Computed values

r2SCAN predicts that a H(i)^0 center in trigonal Hf6NiSe2 [P31m, trigonal] (supercell of 27 atoms) has a largest displacement magnitude among host-lattice atoms of 0.071 angstrom. MS1 predicts that a neutral Ru-on-Co antisite in VRuCoSi3 [R3m] (24-atom cell) has a density of states N(E) averaged over approximately EF ± 0.4 eV of 0.566 states/eV per atom. HSE06 predicts that a Hg(In) center in tetragonal Ag2InY5 [I4/mcm, tetragonal] (1-in-4 replacement) has a density of states N(E) averaged over approximately EF ± 0.4 eV of 0.928 states/eV per atom. LDA gives the (110) surface of tetragonal Al5CoCu3Ni [P4mm, tetragonal] (6.2 Å thick layer) a net spin moment of 0.00 μ_B/atom. WC predicts that a neutral Zn-on-Sn antisite in ZnSnSiO5 [Amm2] (48-atom cell) has a total magnetic moment per cell of 1.997 Bohr magnetons and a highest spin moment of any atom of 0.478 Bohr magnetons. PET-OMat-S (machine-learned potential) gives La4Bi2AsN2 [C2/m] a mean atomic volume of 31.6 Å³/atom. PBEsol gives an Al(Nb)^0 center (next to 3 Al, 6 Co, 6 Mn and 1 Nb) in trigonal AlCo3Mn5Nb3 [P3m1, trigonal] (supercell of 36 atoms) an average outward relaxation of the first-neighbor shell around the defect of -0.018 angstrom and a largest displacement magnitude among host-lattice atoms of 0.051 angstrom. HSE06 predicts that B11 AuTi [P4/nmm, tetragonal] has a density of states N(E) averaged over approximately EF ± 0.4 eV of 0.382 states/eV per atom. r2SCAN predicts that the (001) surface of Y3Ge2Si2 [C2/m] (20.0 Å film) has a work function φ of 2.94 eV. r²SCAN+D3(BJ)+SOC gives an I(S) center in tetragonal Ag2CuS4Sb [I-42m, tetragonal] (1-in-16 replacement) (remark: doubtful: it includes the strain energy of another functional's geometry) a ΔE_sub of 0.22 eV. PBEsol gives a (110) thin film of Al5RhRu4 (approximately 9 Å thick, {310} in cubic notation, with platinum replacing the outermost aluminum) an average distance from each atom to its closest neighbor of 2.524 angstrom, a thickness excluding van der Waals radii of 8.274 angstrom and a shortest interatomic distance between a substituted site and the remainder of the film of 2.562 angstrom. HSE06 gives the (110) surface of pyrite-type sodium hyperoxide (7.7 Å thick layer) a computed bandgap of 2.45 eV. r²SCAN+SOC predicts that a Pb(Al) center (site 1 of 2) in D022 vanadium trialuminide (1-in-27 replacement) has a ΔE_sub of 2.58 eV. r2SCAN predicts that a V(Pb)^0 center in a sheet of F4In2Pb (28-site supercell, all Δμ = 0 relative to the elemental phases) has an energy of formation of 3.07 eV. DD-r²SCANH gives a V(P)^0 center (8-fold site) in orthorhombic Ba2MgP2 [Cmc21, orthorhombic] (supercell of 30 atoms) a computed largest Eg near the Fermi energy of 0.629 eV, a total magnetic moment per cell of 1 Bohr magnetons and a highest spin moment of any atom of 0.045 Bohr magnetons. r²SCAN+SOC predicts that an In(Pd) center (next to 3 Al and 8 Mg) in hexagonal ordered Mg2PdGa0.5Al0.5 [P-6m2, hexagonal] (1-in-8 replacement) (remark: doubtful) has a ΔE_sub of 2.07 eV. vdW-DF gives the (110) surface of tetragonal ordered Sr0.8Ca0.2O [I4/m, tetragonal] (5.6 Å thick layer) (remark: doubtful: it includes the strain energy of another functional's geometry) a surface energy of 1.13 J m⁻². r2SCAN gives tetragonal Mo6NbTi [P4/mmm, tetragonal] a density of states N(E) averaged over approximately EF ± 0.4 eV of 0.626 states/eV per atom. TM predicts that an In(Sn) center (site 4 of 6) in trigonal Au2NiPd6Sn6 [P3m1, trigonal] (1-in-18 replacement) (remark: doubtful: it includes the strain energy of another functional's geometry) has a ΔE_sub of 0.04 eV. r²SCAN+D3(BJ)-ATM predicts that rhombohedral Br6Cu2Ir [R-3, rhombohedral] has a net spin moment of 0.11 μ_B/atom. BEEF-vdW gives the (11-20) surface of SrPdSb [P63/mmc] (9.0 Å film) a density of states N(E) averaged over approximately EF ± 0.4 eV of 0.767 states/eV per atom. optPBE-vdW predicts that a neutral Si vacancy (next to 8 Mo and 2 Si) in Mo9NiSi6 [C2] (32-atom cell) has a density of states N(E) averaged over approximately EF ± 0.4 eV of 0.630 states/eV per atom. r2SCAN gives a Gd(Hf) center in cotunnite hafnium(IV) oxide (25% Gd substitution) a total magnetic moment per cell of 6 Bohr magnetons and a highest spin moment of any atom of 6.735 Bohr magnetons. r2SCAN gives monoclinic AuBa4Pd [C2/c, monoclinic] a density of states N(E) averaged over approximately EF ± 0.4 eV of 0.787 states/eV per atom.